First-principles data

With rev-vdW-DF2, we obtain for an ordered monolayer of the sulfonic acid C6H6O3S (R-SO3H → RSO3* + ½ H2, R = phenyl) on unmodified copper (100) (molecular coverage 4.51 nm⁻², 2 per periodic cell) (remark: not checked against measurements) a reaction energy per molecule (from the uncoated surface and the gas, negative if favourable) of -1.63 eV, a reaction energy per area (from the uncoated surface and the gas, negative if favourable) of -7.3 eV/nm² and a work function of the uncoated surface of 4.81 eV.
With HSE06 ΔSCF on r²SCAN+rVV10 geometries, we obtain for a surface Ga atom (bonded to H and 3 N; 0.1 Å above the adsorbate-free surface's top heavy atom; one of 2 alike) beside reacted trisilylamine (split into H7NSi3 (on N) and 2 × H (on Ga)) on bare GaN(10-10) surface (adsorbed at a surface density of 1.01 × 10¹⁴ per cm²) (remark: its lab check passed, but had no case like this; its calibration, in a metal, may not carry over; other products may be lower) a core-level Ga 2p3/2 binding energy (from the vacuum level of the adsorbate-free surface, calibrated to one measured line) of 1121.86 eV.
With ωB97M-V/SMD//B3LYP-D4, we obtain for the aqueous cleavage of the Ge-O bond of Ge(OH)3-OSiH3 (a cluster model of SiGe's oxide) by HF2⁻ (6 further explicit waters, etchant at 1 mol/L, associative path) (remark: this method missed its lab check) a gas-phase electronic part of the Gibbs energy barrier at 25 °C of -64.8 kJ/mol, a continuum solvation part of the Gibbs energy barrier at 25 °C of 36.4 kJ/mol, a zero-point part of the Gibbs energy barrier at 25 °C of 10.5 kJ/mol, a thermal enthalpy part of the Gibbs energy barrier at 25 °C of -0.4 kJ/mol and an entropic (-TΔS) part of the Gibbs energy barrier at 25 °C of 57.5 kJ/mol.
Calculations on the W_Hf–Y_Hf complex in HfZrO4 (HZO) (space group Pc, #7) (polar orthorhombic phase, Hf and Zr in alternate (001) planes, charge -1, spin 1, about C1 symmetry, nucleus: Zr with 7 O at 2.05 to 2.24 Å, 3.43 Å from the atom with the most spin) with PBEsol on HSE06 geometries (remark: not checked against measurements) yield a quadrupole coupling eQVzz/h of ⁹¹Zr of -18.7 MHz.
With rev-vdW-DF2, we obtain for SiH4 on the (321) surface of molybdenum precovered with 7.2 bromine atoms per nm² (slab area 1.11 × 10⁻¹⁴ cm² per cell) (remark: this method missed its lab check on clean surfaces; an adsorbed state may be short-lived; it may split as it lands) an adsorption energy (negative if bound) of -0.31 eV.
With HSE06-D3(BJ)//r²SCAN+rVV10, we obtain for the reaction Sn* + Hdmae(g) → Sn(dmae)* + H* (on O) (dmae = 2-dimethylaminoethoxide) at a top Sn atom (originally bonded to 5 O) on (110)-oriented rutile SnO2 with a bare surface (periodic surface cell, 1.29 nm² in area) (remark: not checked against measurements; a state may be metastable; sensitive to the slab's thickness) a reaction energy of the ligand's uptake of -3.28 eV.
With ωB97M-V/SMD//B3LYP-D4 with 12 explicit outer waters, we obtain for the aqueous equilibrium [Pt(C6H5N3)(H2O)3]²⁺ ⇌ [Pt(C6H5N3)(OH)(H2O)2]⁺ + H⁺ (ligand, in any protonation state: benzotriazole) (remark: this method missed its lab check; the method's mean absolute error on like measurements is 1.6 log units) a pKa at 25 °C of 5.1 and a standard Gibbs energy of reaction at 25 °C of 29.4 kJ/mol.
With rev-vdW-DF2, we obtain for RhF3 on Al/Rh-terminated RhAl(110) in the presence of preadsorbed chlorine (3.0 × 10¹⁴ atoms/cm²) (slab area 1.01 × 10⁻¹⁴ cm² per cell) a shortest bond from adsorbate Rh to surface Rh of 2.54 Å, a shortest bond from adsorbate Rh to surface Al of 3.10 Å, a shortest bond from adsorbate F to surface Al of 1.81 Å and a longest Rh-F bond length within the adsorbate of 2.11 Å.
Calculations on the second transition state in the aqueous cleavage of the Si-N bond of SiF2-NH in the ring SiF2NH(SiH2NH) (a cluster model of silicon nitride) by H3PO4 (3 further explicit waters, etchant at 1 mol/L, associative path; at this point: 2 H transfers) with ωB97M-V/SMD//B3LYP-D4 yield a Si-N Wiberg bond order (bond to the leaving group) of 0.63, an intrinsic atomic orbital charge on the central Si of 1.91 e and an intrinsic atomic orbital charge on the leaving N of -1.10 e.
Calculations on a Zn atom (bonded to 4 O; 2.99 Å from the defect) at an O vacancy holding two H (charge +2; as one H on metal and a hydroxyl; the missing O was bonded to 2 In and 2 Zn; nearest metals In at 2.1 Å, Zn at 2.1 Å, Zn at 2.4 Å, In at 2.8 Å and Zn at 3.0 Å) in a-InZnO (In:Zn = 1:2) with HSE06 on r²SCAN geometries (remark: such values missed their lab check; a learned potential made the glass) yield a quadrupole coupling C_Q of ⁶⁷Zn of 31.2 MHz.
With r2SCAN, we obtain for interstitial H atom in the vicinity of the a-La2O3/a-SiO2 interface (at a depth of 1.6 Å in amorphous La2O3 from interface 2, bonded to 1 La + 1 O for q = +1 and to 4 La for q = -1) (remark: one site in one model; includes a wider rearrangement of the stack; the H stays a proton, with its electrons on the stack's own atoms; not converged with the cell's size; its depth differs with its charge; the same calculation in HSE06 missed its lab check) an effective correlation energy U (charge 0) of -2.63 eV.
With optB88-vdW//rev-vdW-DF2, we obtain for the reaction N2H4* → NH2NH* + H* on Ir(111) precovered with 2.9 PF3 per nm² (1.03 nm² cell) (remark: the same calculation in rev-vdW-DF2 missed its lab check on clean surfaces' barriers) an activation barrier from the adsorbed reactant of 0.83 eV, a reverse activation barrier from the separately adsorbed products of 0.99 eV and an energy of the transition state less that on the clean surface, both relative to the gas of -0.02 eV.
With DD-RSH-CAM, we obtain for the Pb_Ga defect in Al1 As8 Ga7 (space group F-43m, #216) (atomically ordered alloy, substitution at the 4a Wyckoff site, 4 neighbouring As atoms, average site–As distance 2.46 Å) (remark: a charge may not be stable; this method missed its lab check on levels) a zero phonon line (hole capture at charge 0) of 1.48 eV, a relaxation energy (hole capture at charge 0) of 0.14 eV, a mean phonon energy (hole capture at charge 0) of 26 meV, a lower bound on the Huang Rhys factor (hole capture at charge 0) of 5.3, a classical barrier to nonradiative capture (hole capture at charge 0) of 3.26 eV and an emission peak if radiative (hole capture at charge 0) of 1.34 eV.
Calculations on substitutional Al on an Zr site near the amorphous ZrO2/amorphous Al2O3 interface (at a depth of 1.3 Å in amorphous ZrO2 from interface 1, 7-fold coordinated by O) with HSE06 (remark: one site in one model) yield a net spin moment (charge state -1) of 0.00 μB, a length of the Al atom's shortest bond, to O (charge state -1) of 1.745 Å and an intrinsic atomic orbital (IAO) charge of the Al atom (charge state -1) of 1.30 e.
With r²SCAN with semicore states, we obtain for a Zn atom (bonded to 4 O at 1.89 to 2.21 Å) in non-crystalline In–Ga–Zn oxide with [In]:[Ga]:[Zn] = 3:2:1 (defect-free quenched configuration #3) (remark: such values missed their lab check; a learned potential made the glass) a quadrupole coupling C_Q of ⁶⁷Zn of 46.6 MHz.
Calculations on an N atom (bonded to H and 2 C, and to Ti of the surface) of intact adsorbed HNEtMe on bare TiN(100) surface (adsorbed at a surface density of 0.86 × 10¹⁴ per cm²) with RPBE ΔSCF on r²SCAN+rVV10 geometries (remark: its lab check passed, but had no case like this; the hole is probably overscreened in this small cell) yield a core-level N 1s binding energy (from the Fermi level, calibrated to one measured line) of 400.92 eV and a core-level N 1s binding-energy shift (relative to the substrate's own line) of 3.70 eV.
Calculations on Mg/Zr co-doped zinc-blende Al0.75Sc0.25N (8.33% Mg and 8.33% Zr, as fractions of cation sites) (0 GPa, Al28Sc12Zr4Mg4N48 quasirandom supercell, single configuration) with r²SCAN+rVV10 (remark: not checked against measurements) yield a lattice constant a of 4.569 Å.
With r²SCAN+rVV10, we obtain for the ligand transfer F* + SOCl2 → Cl* + SOFCl, which hands Cl to a top Al atom (originally bonded to 5 F) on α-AlF3(01-12) at its fivefold-coordinated site (periodic surface cell, 1.92 nm² in area) (remark: this method missed its lab check on barriers; a higher saddle may lie on the way; a lower path may exist; the barrier may be largely the molecule's release from another site) an activation barrier (from the adsorbed state) of 1.58 eV, a transition-state energy (relative to the separated reactants) of 0.07 eV and a reverse barrier (from the adsorbed products) of 0.15 eV.
Calculations on a 4-layer stack of MoSi2N4 in AbBcBbA BcCaCcB CaAbAaC BcCaCcB stacking (registry given bottom first, anions in caps) with r²SCAN+rVV10 (remark: not checked against measurements) yield a mean electrostatic potential at layer 2's atoms minus layer 1's (from the bottom) of 132.9 mV, an electron transfer upward from layer 1 to layer 2 of -2.64 ×10¹² cm⁻², a mean electrostatic potential at layer 3's atoms minus layer 2's (from the bottom) of 128.9 mV, an electron transfer upward from layer 2 to layer 3 of -2.67 ×10¹² cm⁻², a mean electrostatic potential at layer 4's atoms minus layer 3's (from the bottom) of -129.5 mV and an electron transfer upward from layer 3 to layer 4 of 2.64 ×10¹² cm⁻².
Calculations on the aqueous conversion of [Ce(C4H5O6)(H2O)6]²⁺ (square antiprismatic, doublet, ligand bound by 1 alcohol OH and 1 carboxyl O, protonated at alcohol O, carboxyl O and coordinated alcohol O) to [Ce(C4H5O6)(H2O)6]²⁺ (capped square antiprismatic, doublet, ligand bound by 2 alcohol OH and 1 carboxyl O, protonated at carboxyl O and coordinated alcohol O ×2) (ligand, in any protonation state: L-tartrate) with LC-ωPBE-D3(BJ)/SMD//B3LYP-D4 with no outer waters (remark: not checked against measurements) yield a standard Gibbs energy change at 25 °C of 7.7 kJ/mol.
Calculations on an ordered substitutional alloy with Be occupying 1/16 of the Ge sites in Ge (germanium) (space group Fd-3m, #227) (neutral Ge15Be supercell, space group F-43m, (111)[11-2] shear, all other stress components relaxed) with r2SCAN yield a volume change (at 1.4% shear strain) of 0.0 %, a volume change (at 3.5% shear strain) of -0.1 %, a volume change (at 7% shear strain) of -0.1 %, a volume change (at 10.5% shear strain) of -0.2 %, a volume change (at 14% shear strain) of -0.4 % and a volume change (at 17.5% shear strain) of -0.6 %.
Calculations on a shorted capacitor of wurtzite Al0.67Sc0.33N (0001) between Pt(111) electrodes (8 cation planes thick, ordered alloy with zigzag chains of the rarer cation, fcc Pt strained to fit the film, abrupt single-domain model, polarized from bottom to top, with one N vacancy in the layer of cation plane 6 from the bottom, one per 55 Å², neutral cell, planes counted from the interface that the polarization points away from) with r²SCAN+rVV10 (remark: not checked against measurements) yield a density of states at the Fermi level in cation plane 1 of 0.020 per eV per cation, a density of states at the Fermi level in cation plane 2 of 0.0030 per eV per cation, a density of states at the Fermi level in cation plane 3 of 0.00035 per eV per cation, a density of states at the Fermi level in cation plane 4 of 0.00010 per eV per cation, a density of states at the Fermi level in cation plane 5 of 0.00036 per eV per cation and a density of states at the Fermi level in cation plane 6 of 0.00088 per eV per cation.
Calculations on NO adsorbed on Si(100)-(2×1), with one NH2 and one H on each dimer, and every NH2 on the same side of the row (coverage 0.85 per nm², reacted: its N on 2 Si, inserted into a surface bond, and in the surface 1 Si-Si bond opened) with ωB97M-V//r²SCAN+rVV10 (remark: not checked against measurements; other products may be lower) yield a reactive adsorption energy from the gas (negative if exothermic) of -1.68 eV.
With transition-state theory with Eckart tunneling on r²SCAN-D4//ωB97X-D3(BJ), we obtain for the gas-phase reaction Rh(C2H5C5H4)(CO)2 + HCOOH → Rh(HCOO)(CO)2 + C2H5C5H5 (EtCpH: 1-ethylcyclopentadiene) (remark: the same calculation in ωB97M-V missed its lab check on rates; part of the path wasn't followed, so the barrier may be higher) a log10 of the rate constant in cm³ molecule⁻¹ s⁻¹ (100 °C, high-pressure limit) of -24.6, a log10 of the rate constant in cm³ molecule⁻¹ s⁻¹ (200 °C, high-pressure limit) of -22.6, a log10 of the rate constant in cm³ molecule⁻¹ s⁻¹ (300 °C, high-pressure limit) of -21.3 and a log10 of the rate constant in cm³ molecule⁻¹ s⁻¹ (400 °C, high-pressure limit) of -20.3.